Ge-I, substitutional Nb (Nb_Ge), net charge +1, off-centre Nb in the optimised geometry, akin to an interstitial with an adjacent vacancy by DFT-r2SCAN (remark: rough, as its electronic state depends on the k-points) -> distance r(Nb–Ge) to the 10th nearest Ge (counting atoms neighbouring Nb or its site before relaxation) 4.45 Å, radial force constant for the 10th shortest Nb–Ge contact (counting Ge atoms neighbouring Nb or its unrelaxed site) 0.3 eV/Å²